At the GGA-PBE level, fluorite-type SiO2 (space group Fm-3m) shows an energy relative to the P1 structure of 1169 meV/atom.
According to rSCAN, α-WO3 (space group #129) (remark: doubtful: it includes the strain energy of another functional's geometry) has an energy relative to the P1 structure of -46.05 meV/atom.
According to GFN1-xTB (tight binding), GeSi7 (space group #8) (initial symmetry: Cm (No. 8)) has an energy relative to the P1 structure of -0.07 meV/atom.